Calculated properties

Cu₆Pd₅Fe [Immm, #71] by DFT-PBEsol => density of states within about 0.4 eV of the Fermi energy 0.698 states/eV per atom, near-EF spin polarization -37.84 %, arithmetic mean of the Voigt and Reuss shear moduli 52.50 GPa, VRH Young's modulus 143.7 GPa, largest atomic spin magnetic moment 3.168 μB, ν (Hill average) 0.369
ScRuNiSi2 [I-4m2] by DFT (r2SCAN) => E_form -0.84 eV/atom